BeP2 (space group C2/c) was studied in BSE on r2SCAN, where its linear dichroism of the P K edge equals 0.09 Mb and its depth of the P K edge's first peak under the conduction band by the Bethe-Salpeter equation equals 0.3 eV.
monoclinic Ag3InP2O8 (space group C2/m, no. 12) was studied in BSE on r2SCAN, where its linear dichroism of the P K edge equals 0.51 Mb and its depth of the P K edge's first peak under the conduction band by the Bethe-Salpeter equation equals -3.5 eV.
monoclinic Hg2Ge2AsP3 (space group C2, no. 5) was studied in BSE on r2SCAN, where its linear dichroism of the P K edge equals 0.13 Mb and its depth of the P K edge's first peak under the conduction band by the Bethe-Salpeter equation equals -1.2 eV.
Within BSE on r2SCAN, monoclinic K3NdP2O8 (space group P21/m, no. 11) is found to have a linear dichroism of the P K edge of 0.61 Mb and a depth of the P K edge's first peak under the conduction band by the Bethe-Salpeter equation of 0.1 eV.
Within BSE on r2SCAN, SbPOF8 (space group P21/c) is found to have a linear dichroism of the P K edge of 1.08 Mb and a depth of the P K edge's first peak under the conduction band by the Bethe-Salpeter equation of 2.3 eV.
Within BSE on r2SCAN, monoclinic BeGeAsP (space group Cc, no. 9) is found to have a linear dichroism of the P K edge of 0.36 Mb and a depth of the P K edge's first peak under the conduction band by the Bethe-Salpeter equation of -0.1 eV.
Within BSE on r2SCAN, cubic Na3PSe4 (space group I-43m) is found to have a linear dichroism of the P K edge of 0.00 Mb and a depth of the P K edge's first peak under the conduction band by the Bethe-Salpeter equation of 0.3 eV.
monoclinic Sn2Mg2AsP3 (space group C2, no. 5) was studied in BSE on r2SCAN, where its linear dichroism of the P K edge equals 0.11 Mb and its depth of the P K edge's first peak under the conduction band by the Bethe-Salpeter equation equals 0.6 eV.
chalcopyrite CdSiP2 was studied in BSE on r2SCAN, where its linear dichroism of the P K edge equals 0.09 Mb and its depth of the P K edge's first peak under the conduction band by the Bethe-Salpeter equation equals -0.6 eV.
orthorhombic K2P2S6 (space group Immm, no. 71) was studied in BSE on r2SCAN, where its linear dichroism of the P K edge equals 1.05 Mb and its depth of the P K edge's first peak under the conduction band by the Bethe-Salpeter equation equals 1.3 eV.